Calculated properties

Within r2SCAN+rVV10, the etch step *Co + *Br → CoBr(g) (the Co is an adatom, and takes Br from the terrace) on Co(0001) with 1.2 Br/nm² on the terrace (0.84 nm² cell) is found to have a r(Co-Br) at the TS, bond formed of 2.96 angstrom, a Co–Br distance at the saddle point, shorter of two bonds broken by the reaction of 2.54 angstrom, a Co-Br distance at the transition state, a bond that the reaction breaks, longer of two of 2.54 angstrom and a minimum possible magnitude of the TS imaginary frequency of 37 cm-1.